{"compound": "monoclinic SnNi2Se2S", "space_group": "#12", "method": "SevenNet-l3i5 (machine-learned potential)", "G_Hill [GPa]": 15.34, "Hill Young's modulus EH [GPa]": 41.31, "max. Γ phonon freq. (computed cell) [cm⁻¹]": 292.6, "formation energy referenced to the P-3m1 phases of SnNi2Se3 and SnNi2S3 [meV per atom]": 2.864, "νH": 0.347, "polycrystalline longitudinal elastic wave velocity vl [km/s]": 3.293}
{"compound": "15R-silicon carbide", "space_group": "#160", "system": "Nb substitutional on Si (site 2 of 5), 1-in-20 replacement", "method": "DFT-r2SCAN", "remark": "doubtful: two programs disagree under PBEsol", "ΔE_sub [eV]": 3.39}
{"compound": "cubic Cr7Ge", "space_group": "#229", "system": "dopants far apart", "method": "DFT-r2SCAN", "remark": "doubtful", "density of states N(E) averaged over approximately EF ± 0.4 eV [states/eV per atom]": 0.512, "near-EF spin polarization [%]": -44.91, "net μ_spin per cell [μB]": 4.373, "maximum atom-resolved spin moment [μB]": 2.780}
{"compound": "trigonal Ca2Ni3CuSi2", "space_group": "#156", "system": "neutral antisite Si on the Cu sublattice, 32-atom supercell", "method": "HISS", "density of states N(E) averaged over approximately EF ± 0.4 eV [states/eV per atom]": 0.316}
{"compound": "monoclinic TaMo3(100) surface", "space_group": "#12", "system": "d_slab = 4.7 Å", "method": "EAM (force field)", "remark": "doubtful", "surface energy γ [J/m2]": 2.51}
{"compound": "tetragonal Cu8As", "space_group": "#139", "method": "DFT-r2SCAN", "E_f [eV/atom]": 0.02}
{"compound": "trigonal BeZn2Se2Te", "space_group": "#156", "method": "r2SCAN+D3(BJ)", "average volume per atom [Å3/atom]": 22.3}
{"compound": "cubic TiNbVIr", "space_group": "#216", "method": "DFT-r2SCAN", "unit-cell parameter a [Å]": 6.203, "crystal density [g/cc]": 10.68, "average nearest-neighbor distance [Å]": 2.686, "shortest interatomic distance [Å]": 2.686}
{"compound": "tetragonal NbRhAu(110) surface", "space_group": "#107", "system": "d_slab = 11.9 Å", "method": "WC", "remark": "doubtful: it includes the strain energy of another functional's geometry", "surface energy γ [J/m2]": 1.72}
{"compound": "orthorhombic Sc3GeTe2(001) surface", "space_group": "#70", "system": "d_slab = 18.0 Å", "method": "DFT (LDA)", "density of states N(E) averaged over approximately EF ± 0.2 eV [states/eV per atom]": 0.476}
{"compound": "tetragonal PdCu2In", "space_group": "#123", "system": "neutral antisite Cu on the Pd sublattice, 32-atom supercell, elemental reference states", "method": "DFT-r2SCAN", "energy of formation [eV]": 1.05}
{"compound": "tetragonal Mg2ScZn", "space_group": "#139", "method": "DFT-HSE06", "remark": "doubtful: it includes the strain energy of another functional's geometry", "E_f [eV/atom]": -0.18}
{"compound": "hexagonal Mn3FeCoGe3", "space_group": "#182", "method": "DFT-r2SCAN", "remark": "doubtful: it includes the strain energy of another functional's geometry", "formation energy referenced to the P63/mcm phases of Mn3Fe2Ge3 and Mn3Co2Ge3 [meV per atom]": 8.036}
{"compound": "monoclinic Pb3Sn3SeTe5", "space_group": "#10", "method": "DFT-r2SCAN", "calculated HOMO-LUMO gap [eV]": 0.033}
{"compound": "VSiSb", "space_group": "P4/nmm", "method": "DFT-HSE06", "remark": "doubtful: it includes the strain energy of another functional's geometry", "E_f [eV/atom]": -0.38}
{"compound": "orthorhombic perovskite zinc metagermanate", "method": "PBE0", "calculated largest energy gap near the Fermi level [eV]": 4.733, "calculated HOMO-LUMO gap [eV]": 4.733}